{"formula": "low-density amorphous InGaZnO4 (4.75 g/cm³)", "case": "O atom (bonded to 1 In, 1 Ga and 2 Zn; 2.61 Å from the defect) at an O vacancy (charge +2; the missing O was bonded to 1 In, 1 Ga and 2 Zn; nearest metals Zn at 2.0 Å, Ga at 2.1 Å, Zn at 2.1 Å, In at 2.9 Å and Zn at 3.1 Å)", "xc": "LAK on r2SCAN geometries", "remark": "such values missed their lab check; a learned potential made the glass", "¹⁷O QCC (C_Q) [MHz]": 2.81}